Calculated properties

formula & case & functional & remark & result \\
\hline
the reaction CH3CH2CH* → CH3CH2C* + H* on Ir(211) & - & harmonic transition-state theory on r2SCAN+rVV10//rev-vdW-DF2 & the same calculation in rev-vdW-DF2 missed its lab check on barriers & log10 of the rate constant of the forward reaction in s⁻¹ at 200 °C 11.8; log10 of the rate constant of the forward reaction in s⁻¹ at 300 °C 12.0; log10 of the rate constant of the forward reaction in s⁻¹ at 400 °C 12.2; base-10 logarithm of the per-site reverse rate constant in s⁻¹ at 300 °C and unit coverages 5.1 \\
elementary step CH3NH* + * → CH3* + NH* on Ru(10-11) & - & harmonic transition-state theory on rev-vdW-DF2 & this method missed its lab check on barriers & log10 of the rate constant of the forward reaction in s⁻¹ at 200 °C 1.2; log10 of the rate constant of the forward reaction in s⁻¹ at 300 °C 3.4; log10 of the rate constant of the forward reaction in s⁻¹ at 400 °C 4.9; base-10 logarithm of the per-site reverse rate constant in s⁻¹ at 300 °C and unit coverages -6.7 \\
the reaction cyclo[CH(SiH2)CHCHCHCH]* → cyclo[CH(SiH)CHCHCHCH]* + H* on Si-terminated hexagonal MoSi2(10-11) & - & harmonic transition-state theory on optB88-vdW//rev-vdW-DF2 & the same calculation in rev-vdW-DF2 missed its lab check on barriers & log10 of the rate constant of the forward reaction in s⁻¹ at 200 °C 12.9; log10 of the rate constant of the forward reaction in s⁻¹ at 300 °C 13.0; log10 of the rate constant of the forward reaction in s⁻¹ at 400 °C 13.1; base-10 logarithm of the per-site reverse rate constant in s⁻¹ at 300 °C and unit coverages 7.8 \\
elementary step CCHC(O)CHC* + * → CCHCO* + CHC* on Rh(211) & - & harmonic transition-state theory on optB88-vdW//rev-vdW-DF2 & the same calculation in rev-vdW-DF2 missed its lab check on barriers & log10 of the rate constant of the forward reaction in s⁻¹ at 200 °C 7.0; log10 of the rate constant of the forward reaction in s⁻¹ at 300 °C 8.1; log10 of the rate constant of the forward reaction in s⁻¹ at 400 °C 8.9; base-10 logarithm of the per-site reverse rate constant in s⁻¹ at 300 °C and unit coverages 2.0 \\
the reaction AlCl2I* → AlClI* + Cl* on Al-terminated Al3Ta(110) & - & harmonic transition-state theory on rev-vdW-DF2 & this method missed its lab check on barriers & log10 of the rate constant of the forward reaction in s⁻¹ at 200 °C 8.0; log10 of the rate constant of the forward reaction in s⁻¹ at 300 °C 8.8; log10 of the rate constant of the forward reaction in s⁻¹ at 400 °C 9.5; base-10 logarithm of the per-site reverse rate constant in s⁻¹ at 300 °C and unit coverages 12.1; log10 of the reaction probability per incident gas molecule at 300 °C 0.0 \\
elementary step SiF3* + * → SiF2* + F* on Mo(111) & - & harmonic transition-state theory on RPBE//rev-vdW-DF2 & - & log10 of the rate constant of the forward reaction in s⁻¹ at 200 °C 9.2; log10 of the rate constant of the forward reaction in s⁻¹ at 300 °C 9.9; log10 of the rate constant of the forward reaction in s⁻¹ at 400 °C 10.5; base-10 logarithm of the per-site reverse rate constant in s⁻¹ at 300 °C and unit coverages 7.6 \\
Al(N(CH3)2)Cl(ad) dissociation to AlCl(ad) + N(CH3)2(ad) over Al3Ti(110) with Al termination & - & harmonic transition-state theory on rev-vdW-DF2 & this method missed its lab check on barriers & log10 of the rate constant of the forward reaction in s⁻¹ at 200 °C 3.3; log10 of the rate constant of the forward reaction in s⁻¹ at 300 °C 5.1; log10 of the rate constant of the forward reaction in s⁻¹ at 400 °C 6.4; base-10 logarithm of the per-site reverse rate constant in s⁻¹ at 300 °C and unit coverages 8.5 \\
reaction Ti(N(CH3)2)2(NH)Cl* → Ti(N(CH3)2)2(HCl)N* on N/Ti-terminated TiN(100) & - & harmonic transition-state theory on RPBE//rev-vdW-DF2 & probably too high; no saddle, and the path may rise further & log10 of the rate constant of the forward reaction in s⁻¹ at 200 °C -33.5; log10 of the rate constant of the forward reaction in s⁻¹ at 300 °C -24.8; log10 of the rate constant of the forward reaction in s⁻¹ at 400 °C -18.7 \\
the reaction Al(CH2CHCH2)(C2H5)2* → Al(CH2CHCH2)(C2H5)* + C2H5* on Al/Rh-terminated RhAl(110) & - & harmonic transition-state theory on optB88-vdW//rev-vdW-DF2 & the same calculation in rev-vdW-DF2 missed its lab check on barriers & log10 of the rate constant of the forward reaction in s⁻¹ at 200 °C 12.5; log10 of the rate constant of the forward reaction in s⁻¹ at 300 °C 12.7; log10 of the rate constant of the forward reaction in s⁻¹ at 400 °C 12.8; log10 of the reaction probability per incident gas molecule at 300 °C 0.0 \\
the reaction CH2C* → CH2* + C* on Al-terminated γ-TiAl(110) & - & harmonic transition-state theory on r2SCAN+rVV10//rev-vdW-DF2 & the same calculation in rev-vdW-DF2 missed its lab check on barriers; the slab's lower magnetic state isn't used & log10 of the rate constant of the forward reaction in s⁻¹ at 200 °C -1.2; log10 of the rate constant of the forward reaction in s⁻¹ at 300 °C 1.2; log10 of the rate constant of the forward reaction in s⁻¹ at 400 °C 2.9; base-10 logarithm of the per-site reverse rate constant in s⁻¹ at 300 °C and unit coverages -2.3 \\
the reaction Hf(cyclo[CCHCHCHCH])* → Hf* + cyclo[CCHCHCHCH]* on Si-terminated HfSi(210) (axes b < c < a) & - & harmonic transition-state theory on optB88-vdW//rev-vdW-DF2 & the same calculation in rev-vdW-DF2 missed its lab check on barriers & log10 of the rate constant of the forward reaction in s⁻¹ at 200 °C -14.1; log10 of the rate constant of the forward reaction in s⁻¹ at 300 °C -9.2; log10 of the rate constant of the forward reaction in s⁻¹ at 400 °C -5.8; base-10 logarithm of the per-site reverse rate constant in s⁻¹ at 300 °C and unit coverages 1.1 \\
reaction ScCl* → Sc* + Cl* on Al/Sc-terminated Al3Sc(111) precovered with 13.8 Al per nm² & surface cell area 1.16 nm² & harmonic transition-state theory on optB88-vdW//rev-vdW-DF2 & the same calculation in rev-vdW-DF2 missed its lab check on clean surfaces' barriers & log10 of the rate constant of the forward reaction in s⁻¹ at 200 °C -1.7; log10 of the rate constant of the forward reaction in s⁻¹ at 300 °C 0.7; log10 of the rate constant of the forward reaction in s⁻¹ at 400 °C 2.4; base-10 logarithm of the per-site reverse rate constant in s⁻¹ at 300 °C and unit coverages 11.4 \\